DFT results

Task: estimate the r2SCAN+rVV10 result for BiInS (C2/m).
Answer: cell volume per atom 30 Å³ per atom

Q: What does HSE give for a Sc-on-Sr antisite defect in SrSc₂S₄ (#62) (remark: further charges may be stable)?
A: The trap level Et − Ev (0/+1) is 1.99 eV and the trap depth Ec − Et (0/+1) is 0.34 eV.

Q: What does r2SCAN+rVV10 give for the (21-34) surface plane of Bi₃ScS₆ (#148) (Bi₂S₃-terminated, with S beneath, from the bulk band edges)?
A: The conduction band minimum below the vacuum level is 3.8 eV.

Task: estimate the r2SCAN with HSE06 band edges result for Ga on Si's site in Ga4SiO8 (C2/m) (remark: further charges may be stable).
Answer: trap level Et − Ev (−1/0) 1.26 eV and trap depth Ec − Et (−1/0) 3.33 eV